DFT results

Within CCSD(T)//ωB97X-D3(BJ), the gas-phase DEA reaction LaI<sub>2</sub>(OH) + e⁻ → LaI(OH)⁻ + I (remark: not checked against measurements) is found to have a thermodynamic threshold (T = 0 K) of 2.68 eV.
SiMe3(OMe) adsorbed on α-cristobalite SiO2(101) with 4.9 single silanols per nm² (intact molecule, surface coverage 0.61 nm^-2) was studied in RPBE-D3//r2SCAN+rVV10 (remark: the same calculation in r2SCAN+rVV10 missed its lab check), where its adsorption energy (negative if bound) equals -0.78 eV.
polar orthorhombic (Pca21) HfO2 with Gd on 12.5% of the cation sites and Ta on 12.5% of the cation sites (stress-free, one quasi-random Hf24Gd4Ta4O64 cell, uniform polarization reversal through the tetragonal structure) was studied in r2SCAN (remark: not checked against measurements), where its ΔE between final and initial polarization states, E<sub>final</sub> − E<sub>initial</sub>, with dopants kept on their original sites equals -3.9 meV per formula unit and its P<sub>s</sub> along c (ΔP/2) equals 50.6 μC cm⁻².
Within PBE0-D3(BJ), the gas-phase reaction Rh(iPr-amd)(CO)2 → Rh(CO)2 + iPr-amd (iPr-amd: N,N'-diisopropylacetamidinato) (remark: not checked against measurements) is found to have a ΔH<sub>diss</sub>(298 K) of the bond of 378.2 kJ mol⁻¹ and a reaction entropy change at 298 K, 1 bar of 212 J/(mol K).
The reaction Ru(tmm)(CO)3 → C7H5O3Ru* + H* (by C-H scission; Ru(tmm)(CO)3 = tricarbonyl(trimethylenemethane)ruthenium) at a full inhibitor layer of CF3COOH (bound by CF3COOH → C2O2F3* + ½ H2; 6.3 per nm²), less one molecule per cell, on Ru(0001) (clean surface) (supercell area of 1.57 nm²) was studied in r2SCAN+rVV10 (remark: the inhibitors move aside, over an unknown barrier), where its Bader partial charge on the reacting Ru atom in the transition-state structure equals 0.12 e, its Bader partial charge on the reacting C atom in the transition-state structure equals -0.33 e and its Bader partial charge on the reacting H atom in the transition-state structure equals -0.02 e.
Within scalar-relativistic CCSD(T), an isolated Co⁰–Co⁰ atom pair (zero of energy at infinitely separated atoms, lowest electronic state obtained) (remark: not checked against measurements) is found to have a pair interaction energy at an interatomic distance of 1.2 Å of 22.39 eV, a pair interaction energy at an interatomic distance of 1.3 Å of 13.00 eV, a pair interaction energy at an interatomic distance of 1.4 Å of 7.667 eV, a pair interaction energy at an interatomic distance of 1.5 Å of 4.022 eV, a pair interaction energy at an interatomic distance of 1.6 Å of 1.869 eV and a pair interaction energy at an interatomic distance of 1.8 Å of 0.037 eV.
the gas-phase ion-pair formation e⁻ + W(NtBu)2(NMe2)2 → W(NtBu)(NMe2)2⁺ + NtBu⁻ + e⁻ was studied in ωB97M-V//ωB97X-D3(BJ) (remark: not checked against measurements), where its thermodynamic threshold (T = 0 K) equals 10.76 eV.
A Si interstitial (Si<sub>i</sub>) in 4H-silicon carbide (4H polytype, charge -2, C1 symmetry, local vibrational mode: the 4th highest of 4 found about its light atoms, mostly of atoms other than the defect's Si, in a phonon gap) was studied in r2SCAN (remark: its lab check passed, but had no case like this; further local modes may be missing), where its ν<sub>harm</sub> equals 659 cm^-1 and its harmonic LVM frequency ω with ³⁰Si instead of ²⁸Si as the defect Si atom equals 658 cm^-1.